DFT results

Task: estimate the DFT (r2SCAN) result for an O atom (bonded to 1 Ga and 2 Zn; 2.77 Å from the defect) at an O vacancy (charge +2; the missing O was bonded to 2 Ga and 1 Zn; nearest metals Ga at 2.1 Å, Zn at 2.2 Å, Ga at 2.6 Å, Zn at 3.0 Å and In at 3.2 Å) in amorphous InGaZnO4 (remark: not checked against measurements; a learned potential made the glass; without the cell's charged background, about 0.2 eV higher per unit of positive charge; with the core hole its sign may differ).
Answer: initial-state O 1s binding energy relative to the average for oxygen in the defect-free film 0.23 eV and change in the atom's initial-state O 1s binding energy on introducing the defect 0.61 eV